Simulation summary

Compound & Symmetry & System & Method & Remark & Result \\
\hline
Nb1 Pd1 & P4/nmm & - & HISS & - & mean atomic volume 16.3 A^3/atom \\
Hf1 N5 Ti4 & I4/mmm & +0.75% uniaxial strain parallel to [110] & DFT-HSE06 & - & mean atomic volume 9.9 A^3/atom \\
Ba1 Pb2 Te3 & P-3m1 & +0.5% equibiaxial strain in (0001) & DD-r2SCANH & - & calculated lowest direct bandgap 1.831 eV; median of the energy distribution of optical transitions 3.453 eV \\
V5Te2 & I4/mmm & - & HSE06+D3(BJ) & - & calculated energy band gap 0.00 eV \\
Co1 Ge1 Ni3 Si1 & P3m1 & - & MACE-MPA-0 (machine-learned potential) & - & lowest zone-centre optic mode frequency (negative when imaginary) 92.11 cm⁻¹ \\
Cr3Si-type Mo3Pt & - & - & DFT (LDA) & - & density of states within about 0.2 eV of the Fermi energy 0.989 states/eV per atom \\
C2H6N10O2 & P-1 & pressure: 4.5 GPa & GLLB-SC & - & calculated energy band gap 4.64 eV \\
TiScO3 & Pm-3m & - & DFT-r2SCAN & without LO-TO splitting & highest phonon wavenumber at q = 0 (without LO–TO splitting) 716 cm⁻¹ \\
Al5 As2 Ga1 N1 P3 & Pm & - & DFT-PBEsol & - & Hill-averaged shear modulus GH 45.83 GPa; VRH Young's modulus 117.0 GPa; isotropic Poisson ratio (VRH) 0.276; empirical-model Hv 6.921 GPa; isotropic aggregate VP 6.676 km/s; S-wave velocity of the polycrystalline material 3.712 km/s \\
C1 Si1 Ti1 V1 & P-3m1 & - & DFT-HSE06 & - & lowest zone-centre optic mode frequency (negative when imaginary) 134.3 cm⁻¹ \\
Cd1 Te3 Zn2 & P3m1 & - & DFT-HSE06 & - & calculated energy band gap 1.66 eV \\
Sc2 Se1 Te1 & P4/mmm & - & RPA@r2SCAN & - & heat of formation -1.42 eV per atom \\